{"compound": "Ga2SeS", "system": "sheet, +2% biaxial strain in its plane", "method": "HSE03", "calculated smallest valence-to-conduction band gap at the same k-point [eV]": 2.726}